At the rev-vdW-DF2 level, NiCp(NO) adsorbed on Al-terminated Ni2Al3(10-11) (remark: some starts fell apart, so it may be short-lived) shows a change in zero-point energy upon adsorption of -0.04 eV, a total net Bader charge summed over the adsorbate atoms of -2.70 e, an adsorption-induced work function shift Δφ for a surface area of 1.21 nm² per adsorbate of 0.22 eV and a highest harmonic wavenumber of the adsorbate of 3158 cm-1.
At the rev-vdW-DF2 level, CH3CHCH2 adsorbed on Al/Ru-terminated RuAl(110) shows a change in zero-point energy upon adsorption of 0 eV, a total net Bader charge summed over the adsorbate atoms of -0.40 e, an adsorption-induced work function shift Δφ for a surface area of 1.01 nm² per adsorbate of -0.44 eV and a highest harmonic wavenumber of the adsorbate of 3013 cm-1.